First-principles data

formula & symmetry & case & theory & remark & result \\
\hline
cobalt aluminide & R-3m, no. 166 & - & DFT-PBEsol & - & density of states within about 0.2 eV of the Fermi level 0.927 states/eV per atom; mean Fermi velocity 3.313 10⁵ m/s; spin polarisation near the Fermi level -35.71 %; largest spin moment on one atom 0.703 μB \\
boron nitride & P-6m2, no. 187 & nanosheet, 4L & non-SCC DFTB+LJ (tight binding) & - & electron effective mass 0.54 m_e \\
HfGa & P-6m2 & (11-20) surface, 6.2 Å film & DFT (LDA) & - & density of states within about 0.2 eV of the Fermi level 0.655 states/eV per atom \\
CdMn2S4 & Fd-3m & - & DFT-PBE & not the ground state & formation energy -0.5 eV/atom \\